| formula | space group | system | functional | remark | total spin magnetic moment of the cell [μ_B] | max. atomic spin moment ms [μ_B] |
|---|---|---|---|---|---|---|
| Ba2LaTaO6 | R-3, #148 | Zr substitutional on La, 1 in 4 | optB88-vdW | doubtful | 0.333 | 0.081 |